Sb3As5Se12 (space group Pm) by r2SCAN+D3(BJ) → mixing enthalpy with respect to Pnma Sb2Se3 and Pnma As2Se3 13.35 meV per atom